compound & system & functional & remark & Gibbs energy of the intermediate relative to the separated reactants (adduct, 25 °C) [kJ/mol] & Gibbs energy of the second transition state relative to the separated reactants (Si-N breaks and 2 H transfers, 25 °C) [kJ/mol] \\
\hline
aqueous-phase Si–N bond rupture by the F⁻ ion at a corner Si(OH)-NH linkage (silicon nitride modelled as a Si$_4$(NH)$_6$ cage with H on its other corners) & 3 added explicit waters, c(etchant) = 1 mol/L, along the associative path & LC-ωPBE-D3(BJ)/SMD//B3LYP-D4 & this method missed its lab check & 36.5 & 53.7 \\